Computed values

crystal & space group & theory & theoretical band gap Eg [eV] \\
\hline
YAcSe3 & Cmcm & r2SCAN+rVV10 & 1.01 \\
TiCrFe2Sb2 & I-42d & PBEsol & 0.00 \\